DFT results

crystal & space group & case & theory & remark & result \\
\hline
La$_{2}$CuMnO$_{6}$ & P-1 & - & r²SCAN+U & - & net magnetic moment 0.0 μB per atom \\
Ba$_{2}$Sr$_{3}$O$_{5}$ & P-1 & - & r2SCAN & - & formation energy -2.9 eV per atom \\
W$_{4}$B$_{6}$O$_{15}$ & R3 & - & r²SCAN+U & - & shear modulus 37 GPa; Young's modulus 93 GPa \\
Mg$_{2}$RuO$_{4}$ & Imma & - & r2SCAN & - & density 4.63 g/cm³; cohesive energy 5.19 eV/atom \\
Ba$_{3}$La$_{2}$Sb$_{4}$ & Pnma & - & r2SCAN & - & density 5.21 g/cm³; energy above competing phases 114 meV/atom; cohesive energy 4.00 eV/atom \\
BCN & P2/m & - & r²SCAN, Reuss's bound at 300 K & - & Reuss bulk modulus at 300 K by r2SCAN 392.2 GPa \\
Cr$_{4}$GaGeC$_{2}$ & P-6m2 & - & r2SCAN & - & shear modulus 88 GPa; Young's modulus 213 GPa \\
FeSc2TaS6 & Imma & - & r²SCAN+rVV10 & - & net magnetic moment 0.0 μB per atom \\
Mn$_{3}$TiO$_{6}$ & P31m & - & r²SCAN+U, by a search for non-collinear orders & - & net moment with spins free to turn 1.81 μB per formula unit \\
V$_{3}$Mn$_{4}$Ga & P4/mmm & - & r2SCAN & - & formation energy -0.3 eV per atom \\
K₅Ag₄TbCu₄F₃₂ & P4 & (110)-oriented surface & r2SCAN & perhaps lowered by a distortion & surface energy 0.3 J/m² \\
BiFe$_{3}$O$_{6}$ & Pm & - & r²SCAN+U+rVV10 & - & density 5.85 g/cm³; energy above competing phases 78 meV/atom \\
ScCo$_{2}$Sn & I4/mmm & - & r2SCAN & - & density 7.87 g/cm³; energy above competing phases 76 meV/atom; cohesive energy 4.47 eV/atom; states at Fermi level 0.25 per eV per atom \\
CuMg$_{4}$V$_{2}$O$_{10}$ & P1 & - & HSE06 & - & formation energy -2.4 eV per atom \\
TaCoAs$_{2}$ & P6$_{3}$/mmc & - & r²SCAN+rVV10 & - & density 10.57 g/cm³; cohesive energy 5.27 eV/atom; states at Fermi level 0.428 per eV per atom \\
Sc2Mg3Co3 & P4/mmm & - & r2SCAN & - & density 4.15 g/cm³; energy above competing phases 93 meV/atom; cohesive energy 3.51 eV/atom; states at Fermi level 0.45 per eV per atom \\